SevenNet-0 (machine-learned potential) gives a neutral Ge vacancy in Pt4GeSi (C2/m) (24-atom cell, from the pure elements) (remark: doubtful) a formation energy of 2.2 eV.
PBE0@PBE gives an orthorhombic magnesium germanium nitride(010) slab (Pna2_1) (16.6 Å film) an electron affinity of 2.5 eV.